Computed values

At the PBEsol level, Sc2AlGaO6 [Cm] shows an energy relative to the composition-weighted average of ScAlO3 and ScGaO3 in their C2/m forms of 4.143 meV/atom.